With GFN1-xTB (tight binding), we obtain for W2S3Se [R3m] (-3.6% biaxial strain in the (0001) plane, other dimensions held) a calculated smallest valence-to-conduction band gap at the same k-point of 2.233 eV.